When the fifth transition state in the aqueous cleavage of the Si-N bond of SiF3-NHSiF3 (a cluster model of silicon nitride) by water (helped by H3PO4) (3 further explicit waters, etchant at 1 mol/L, associative path; at this point: Si-O breaks and H transfer) is calculated with ωB97M-V/SMD//B3LYP-D4, the Wiberg bond order between the central Si and the leaving N is 0.48, the IAO net charge q(Si) of the central atom is 2.00 e and the net atomic charge of the leaving N from IAO population analysis is -1.01 e.
When the fifth intermediate in the aqueous cleavage of the Si-N bond of Si(NH2)3-N(SiH3)2 (a cluster model of silicon nitride) by HF with H3PO4 (3 further explicit waters, etchant at 1 mol/L, its parts already together, associative path; at this point: adduct) is calculated with ωB97M-V/SMD//B3LYP-D4, the Wiberg bond order between the central Si and the leaving N is 0.65, the IAO net charge q(Si) of the central atom is 1.70 e and the net atomic charge of the leaving N from IAO population analysis is -1.32 e.
We ran ωB97M-V/SMD//B3LYP-D4 on the fifth transition state in the aqueous cleavage of the Si-N bond of SiF3-NHSi(CH3)3 (a cluster model of SiCN) by water (helped by H3PO4) (3 further explicit waters, etchant at 1 mol/L, associative path; at this point: Si-N breaks) and found that its Wiberg bond order between the central Si and the leaving N is 0.07, its IAO net charge q(Si) of the central atom is 2.10 e and its net atomic charge of the leaving N from IAO population analysis is -1.00 e.
When the sixth intermediate in the aqueous cleavage of the Si-N bond of Si(NH2)F2-N(SiH3)2 (a cluster model of silicon nitride) by water (helped by NH3) (3 further explicit waters, etchant at 1 mol/L, associative path; at this point: adduct) is calculated with ωB97M-V/SMD//B3LYP-D4, the Wiberg bond order between the central Si and the leaving N is 0.43, the IAO net charge q(Si) of the central atom is 1.86 e and the net atomic charge of the leaving N from IAO population analysis is -1.10 e.
When SiF3-N(CH3)2 + H2O + H3PO4 in water, first intermediate of Si-N bond hydrolysis (cluster model of SiCN) (3 further explicit waters, etchant at 1 mol/L, associative path; at this point: adduct) is calculated with ωB97M-V/SMD//B3LYP-D4, the Wiberg bond order between the central Si and the leaving N is 0.46, the IAO net charge q(Si) of the central atom is 2.01 e, the net atomic charge of the leaving N from IAO population analysis is -0.49 e and the Wiberg bond order (WBO) of the new silicon–oxygen bond is 0.65.